Calculated properties

## amorphous InGaZnO4 of low density (5.24 g/cm³), O atom (neighbours Ga at 1.85 Å (which has 4 O), Zn at 1.91 Å (3 O), Zn at 2.06 Å (4 O), Zn at 2.08 Å (3 O); 3.04 Å from the defect) at an O vacancy (charge 0; the missing O was bonded to 1 Ga and 3 Zn; nearest metals Ga at 1.6 Å, Zn at 1.7 Å, Zn at 2.5 Å, Zn at 2.6 Å and Zn at 3.7 Å), 1 eV broadening, energy scale calibrated to ZnO's measured peak
r²SCAN with a full core hole results
remark: not checked against measurements; a learned potential made the glass
σ_peak (O K-edge absorption, 1st of 4 peaks): 0.75 Mb
oxygen K-edge photoabsorption cross section at peak 2 of 4: 1.31 Mb
peak absorption cross section σ_peak at the oxygen K edge (3rd peak out of 4): 1.02 Mb
photoabsorption cross-section σ at O K-edge peak 4 of 4: 0.46 Mb

## non-crystalline In-Ga oxide of metal composition In:Ga = 3:1, O atom (neighbours Ga at 1.87 Å (which has 4 O), Ga at 2.05 Å (5 O), In at 2.10 Å (5 O)), pristine, quenched model 2, 1 eV broadening, energies calibrated against the measured ZnO peak
r²SCAN with a full core hole results
remark: not checked against measurements; a learned potential made the glass
σ_peak (O K-edge absorption, 1st of 3 peaks): 1.08 Mb
oxygen K-edge photoabsorption cross section at peak 2 of 3: 0.70 Mb
peak absorption cross section σ_peak at the oxygen K edge (3rd peak out of 3): 0.40 Mb

## non-crystalline In-Ga oxide of metal composition In:Ga = 1:1, O atom (of a hydroxyl; neighbours Ga at 1.95 Å (which has 5 O), In at 2.09 Å (6 O), In at 2.49 Å (6 O); H at 0.971 Å; 0.97 Å from the defect) at interstitial H (charge +1; as a hydroxyl; nearest metals Ga at 2.5 Å, Ga at 2.6 Å, In at 2.7 Å, In at 3.0 Å and In at 3.0 Å), broadening = 1 eV, energy calibrated to expt. ZnO peak
r²SCAN with a full core hole results
remark: not checked against measurements; a learned potential made the glass
σ_peak (O K-edge absorption, 1st of 3 peaks): 1.61 Mb
oxygen K-edge photoabsorption cross section at peak 2 of 3: 0.74 Mb
peak absorption cross section σ_peak at the oxygen K edge (3rd peak out of 3): 0.70 Mb

## In-Ga-Zn oxide (amorphous, 1:3:2 metal atomic ratio), O atom (neighbours Ga at 1.86 Å (which has 4 O), Ga at 1.94 Å (4 O), Zn at 2.17 Å (5 O), In at 2.20 Å (5 O)), pristine, quenched model 2, 1 eV broadening, energies calibrated against the measured ZnO peak
r²SCAN with half a core hole results
remark: not checked against measurements; a learned potential made the glass
σ_peak (O K-edge absorption, 1st of 2 peaks): 1.02 Mb
oxygen K-edge photoabsorption cross section at peak 2 of 2: 1.37 Mb